[HSE06-D3(BJ)//r2SCAN+rVV10 with a CCSD(T) cluster correction] silicon (100)-(2×1) with a single chlorine on each dimer atom, etch step (*Si)SiCl3 + *Si-Cl → *Si-*Si + SiCl4(g), where the two that stay were already bonded before the step (SiCl4 leaving, with a neighbour's Cl; once the site has reacted with 2 HCl), in-plane supercell area: 1.18 nm2 (remark: not checked against measurements; includes the strain of a crowded layer): reaction energy (to the adsorbed products, before desorption) = 0.74 eV
[optB88-vdW//rev-vdW-DF2] hydrogen transfer from adsorbed N(CH3)2 to the N-terminated ε-TaN(10-11) surface to form adsorbed CH3NCH2 (remark: not checked against measurements): reaction energy (each species adsorbed separately) = -1.09 eV
[optB88-vdW//rev-vdW-DF2] TiCl4* dissociation to TiCl3* and Cl* on C54-phase TiSi2(131) with mixed Si/Ti termination (indexed with a < b < c) (remark: this method puts whole depositions too far uphill): reaction energy (each species adsorbed separately) = -1.11 eV
[optB88-vdW//r2SCAN+rVV10] pristine Co(0001), reaction Ru(EtCp)2 → Ru(EtCp)* + EtCp* (Ru(EtCp)2 = bis(ethylcyclopentadienyl)ruthenium) at a full inhibitor layer of aniline (bound by aniline → C6H6N* + ½ H2; 2.0 per nm²), 1.47 nm² periodic slab model (remark: not checked against measurements; the inhibitors move aside, over an unknown barrier): reaction energy (from the separated reactants to the adsorbed products) = -0.44 eV
[rev-vdW-DF2] the reaction Al(acac)(CH3)* → Al(CH3)* + acac* on Ru(0001), acac: acetylacetonate (remark: this method puts whole depositions too far uphill): reaction energy (each species adsorbed separately) = 0.87 eV
[RPBE//rev-vdW-DF2] the reaction N2O* → N2* + O* on Cu(111) (remark: not checked against measurements): reaction energy (each species adsorbed separately) = -1.70 eV
[optB88-vdW//r2SCAN+rVV10] amorphous SiO2 surface with an OH density of 4.1 nm⁻², reaction O-H* + HfCp(NMe2)3 → O-Hf(C5H5)(NMe2)2* + HNMe2 (HfCp(NMe2)3 = (cyclopentadienyl)tris(dimethylamido)hafnium) at a full inhibitor layer of bis(dimethylamino)dimethylsilane (bound by SiMe2(NMe2)2 + H* → SiC4H12N* + C2H7N; 2.1 per nm²), 1.45 nm² periodic slab model (remark: not checked against measurements; includes a rearrangement of the surface; one patch of a glass that a learned potential made; the slab has a lower form): reaction energy (from the separated reactants to the adsorbed products) = -1.10 eV, reaction energy (from the separated reactants to the separated products) = -0.66 eV
[rev-vdW-DF2//r2SCAN+rVV10] amorphous MoO3 slab with a surface OH density of 4.1 per nm², modeling the native oxide on molybdenum, reaction Hf(NMe2)4 → Hf(NMe2)3* + NMe2* (Hf(NMe2)4 = tetrakis(dimethylamido)hafnium) at a full inhibitor layer of acetic acid (bound by AcOH + OH* → C2H3O2* + H2O; 4.1 per nm²), less one molecule per cell,, 1.46 nm² periodic slab model (remark: not checked against measurements; a structure isn't fully relaxed; one patch of a glass that a learned potential made; other bonds change too; the reference layer relaxed to a lower form): reaction energy (from the separated reactants to the adsorbed products) = -1.71 eV
[RPBE//rev-vdW-DF2] the reaction CH2CH* → C2H2* + H* on Hf/N-terminated HfN(100) (remark: not checked against measurements; the program warned about an electronic state): reaction energy (each species adsorbed separately) = 0.15 eV
[rev-vdW-DF2] the reaction chain-C6* → CCCCC* + C* on Ni-terminated δ-Ni2Si(100) (axes b < a < c), chain-C6: a chain of bare carbon atoms (remark: not checked against measurements): reaction energy (each species adsorbed separately) = 0.96 eV
[r2SCAN+rVV10//rev-vdW-DF2] decomposition of adsorbed SiH3OC(CH3)(CHC(CH3)(O)) to adsorbed acetylacetonate and adsorbed SiH3 on the silicon-terminated (011) surface of PtSi (indexed with b < a < c), acac: acetylacetonate (remark: not checked against measurements; a lower, chelated state may have been missed): reaction energy (each species adsorbed separately) = -0.25 eV
[r2SCAN+rVV10] Si0.5Ge0.5(100)-(2×1), with one H on each dimer atom, etch step H(g) → H (on its neighbour Ge), with the surface's Ge-Ge parted (the first reaction of H• near the Ge-Ge back bond of (*Ge)2GeH2; once the site has reacted with 1 H2), 1.22 nm² cell (remark: not checked against measurements; one random arrangement of the alloy): reaction energy (from the separated reactants to the product) = -0.87 eV
[optB88-vdW//rev-vdW-DF2] reaction cyclo[C(CH3)(O)CHCHCHCHCH]* → PhMe* + O* on Mo(110) (remark: not checked against measurements): reaction energy (each species adsorbed separately) = -1.82 eV
[optB88-vdW//rev-vdW-DF2] surface decomposition of CH2CCHC* to CHCCHC* + H* on the Al termination of θ-CuAl2(001) (remark: not checked against measurements; the surface itself rearranges): reaction energy (each species adsorbed separately) = 0.76 eV
[rev-vdW-DF2 on r2SCAN+rVV10 geometries] Nb2O5 glass, reaction Nb-O + H2O → Nb-OH + H-O of one molecule with one Nb-O bond, one bond chosen for a low-lying TS, d(Nb–O) = 3.99 Å, ∠Nb–O–Nb = 55° and 167° from this bond, 6 O on the attacked Nb, 2 Nb on the leaving O (remark: the same calculation in r2SCAN+rVV10 missed its lab check on reaction energies; a learned potential made the glass; other bonds change too; the search is unsure in glasses with a metal; the molecule splits at another bond first; the attacked bond doesn't fully break; counted from a lower form of the glass): reaction energy (from the free gas and the empty glass, negative if favourable) = -0.81 eV
[HSE06-D3(BJ)//r2SCAN+rVV10] amorphous TiO2 surface with an OH density of 4.1 nm⁻², reaction C4H12NOSi* + H2O → C4H13NOSi + OH* at a full inhibitor layer of bis(dimethylamino)dimethylsilane (bound by SiMe2(NMe2)2 + H* → SiC4H12N* + C2H7N; 2.0 per nm²), 1.46 nm² periodic slab model (remark: r2SCAN+rVV10 missed its lab check on layers' densities and losses; one patch of a glass that a learned potential made): reaction energy (from the separated reactants to the adsorbed products) = -0.39 eV, reaction energy (from the separated reactants to the separated products) = 1.24 eV, desorption energy of the gaseous product = 1.62 eV